According to ωB97M-V//ωB97X-D3(BJ), gaseous Ni(CO)(NCMe) (name: (acetonitrile)(carbonyl)nickel) (remark: not checked against measurements) has an adiabatic IP of 5.95 eV. According to B3LYP-D4/C-PCM, attack by two HF(aq) on the SiN_x model cluster Si(NHSiH$_3$)$_2$(OH)-NHSiH$_3$ with rupture of the Si–N bond (3 extra explicit H2O, [preassociated etchant] = 1 M, associative mechanism) (remark: this method missed its lab check; ωB97M-V's Si-N barriers are far below those from measured etch rates) has a Gibbs free energy at 25 °C of the upper point relative to the lower point (points taken from the ωB97M-V barrier) of 45.3 kJ/mol. At the ωB97M-V//ωB97X-D3(BJ) level, the gas-phase dissociative electron attachment e⁻ + Co(CO)2(NO)(PH3) → Co(CO)2(PH3) + NO⁻ (remark: not checked against measurements; spin-contaminated) shows a 0 K thermochemical threshold energy of 1.59 eV. At the r²SCAN+rVV10 level, an unsupported 5-cation-layer (111) slab cleaved from ferroelectric o-Hf$_{0.5}$Zr$_{0.5}$O$_2$ (Pca21) (polar along c, Hf and Zr ordered in alternate layers, after adsorption of 1 HF on each face of the 45 Å² cell) (remark: not checked against measurements) shows an average bond length of 4-fold coordinated O at the positive polar surface of 2.17 Å, a mean net Bader charge of O coordinated to 4 metal atoms at the positive polar face of -1.35 e, a ⟨d(M–OH)⟩ for μ_2-OH on the P+ face of 2.19 Å and a mean Bader charge on OH bonded to 2 cations at the positive polar face of -0.69 e. According to harmonic transition-state theory on optB88-vdW//rev-vdW-DF2, the reaction MoO2(C2H5)Br* → MoO2(C2H4)Br* + H* on Mo(110) (remark: the same calculation in rev-vdW-DF2 missed its lab check on barriers) has a log10(k$_1$/s⁻¹), forward step, T = 200 °C of 6.8, a log10(k$_1$/s⁻¹), forward step, T = 300 °C of 7.8, a log10(k$_1$/s⁻¹), forward step, T = 400 °C of 8.6 and a log10 of the backward rate constant in site⁻¹ s⁻¹ at 300 °C and unit coverages of 2.8. At the rev-vdW-DF2//r²SCAN+rVV10 level, the reaction O-H* + Ru(PhEt)(Et-chd) → O-Ru(PhEt)(Et-chd·H)* (Ru(PhEt)(Et-chd) = (1-ethyl-1,4-cyclohexadiene)(ethylbenzene)ruthenium) at a full inhibitor layer of acetic acid (bound by AcOH + OH* → C2H3O2* + H2O; 3.4 per nm²), less one molecule per cell, on amorphous SiO$_2$ with 4.1 OH/nm² (A = 1.45 nm² per cell) (remark: not checked against measurements; a spectator ligand has slipped on or left its metal; one patch of a glass that a learned potential made; the slab has a lower form) shows a reaction energy with the products still adsorbed, referenced to the separated reactants of 0.29 eV. According to r²SCAN-D4//ωB97X-D3(BJ), the gas-phase formation of Ga(C$_2$H$_5$)F$_2$ and Zn(C$_2$H$_5$)F from GaF$_3$ and Zn(C$_2$H$_5$)$_2$ via ligand exchange (remark: not checked against measurements) has a H(products) − H(reactants) at 298 K of -60.6 kJ/mol. According to rev-vdW-DF2, substitutional Al at the Si site 5.1 Å below the Si/Ti-terminated Ti$_5$Si$_3$(0001) surface (remark: this method missed its lab check on pure metals) has a substitutional energy of Al at the Si site (μ_Al and μ_Si from the pure solids) of 1.36 eV. At the ωB97M-V//ωB97X-D3(BJ) level, the gas-phase dissociation MeSO3H⁺ → SO2(OH)⁺ + CH3 (parent molecule: methanesulfonic acid) (remark: not checked against measurements) shows a dissociation energy D_0 of 2.00 eV. At the r²SCAN on r²SCAN+rVV10 geometries level, one Ar atom in a-SiO_x with x = 1.75 (simulation cell: Si$_{40}$O$_{70}$) (one amorphous cell, at its Si8O7 ring bottleneck, nearest atom 2.54 Å from the center in the gas-free matrix, minimum penetrant–matrix distance Ar–O 2.77 Å) (remark: not checked against measurements; the glass is a bond-switching model) shows a permeation energy barrier ΔE$_{perm}$ (top of the easiest pathway through the glass, with the free gas as zero) of 0.66 eV and a bottleneck energy of the easiest diffusion path through the glass, relative to the most stable site of 0.76 eV. At the r²SCAN+rVV10//rev-vdW-DF2 level, the reaction SiHI* → SiH* + I* on Si-terminated ZrSi2(021) (axes c < a < b) (remark: not checked against measurements) shows a reaction energy with each species adsorbed separately of -1.05 eV. At the r²SCAN level, the junction of (110)-oriented bcc Ta with (111)-oriented fcc Cu (lowest-energy of 3 small configurations, bottom to top, 10:14 surface-cell matching, strain up to 1.6%, close-packed rows rotated 9° between crystals, ~50% of atoms randomly swapped between the two interface planes) (remark: the mixing is imposed, and needn't be stable) shows a net charge per unit area of the bottom Ta from Bader analysis of 8.3 e/nm² and a net Bader charge of the upper Cu normalised to interface area of -8.3 e/nm². At the PBEsol level, the 180° domain wall on (010) in polar orthorhombic (Pca21) HfO2 (with the tetragonal pattern reversed and the polar layers shifted by half a cell, strained across the polar axis by 0% along a and +1.5% along b) (remark: not checked against measurements; the cell's two walls differ; a lower form on the path isn't counted) shows a domain wall formation energy per unit area of 387.4 mJ/m². At the rev-vdW-DF2 level, Co(tmeda) adsorbed on Co/Si-terminated CoSi(100) (tmeda: tetramethylethylenediamine) shows a nearest-neighbour Co_ads–Si_surf distance of 2.19 Å, a nearest-neighbour distance from adsorbate Co to surface Co of 2.59 Å, a maximum Co-N bond length within the adsorbate of 2.24 Å, a maximum C-N bond length within the adsorbate of 1.49 Å and a r(C–C) within the adsorbate of 1.51 Å. According to HSE06 on r²SCAN geometries, an O atom (bonded to 2 In and 2 Zn; 3.05 Å from the defect) at interstitial H (charge -1; as a hydroxyl; nearest metals In at 2.5 Å, Zn at 2.6 Å, In at 2.6 Å, Ga at 2.8 Å and Zn at 2.8 Å) in a-InGaZnO$_4$ cooled at a rate of 3 × 10¹² K/s (remark: such values missed their lab check; a learned potential made the glass; it may ionize in a larger cell; metals trap two of the electrons, and in HSE06 such forms are almost never as stable as charge +1) has a ¹⁷O C_Q of -1.82 MHz. According to rev-vdW-DF2//r²SCAN+rVV10, SiMe4 adsorbed on Si(111), with one H on each top Si atom (0.87 intact molecules per nm²) (remark: not checked against measurements) has an adsorption energy, negative when adsorption is favourable of -0.28 eV.